DFT results

| Compound | Symmetry | System | Method | net magnetic moment of the simulation cell (spin only) [μB] | Maximum spin magnetic moment on a single atom [μB] |
|---|---|---|---|---|---|
| cubic Nb3Sb2Te5 | I-43m | point defect Sn_Sb, 1 in 8 | vdW-DF2 | 0.996 | 0.139 |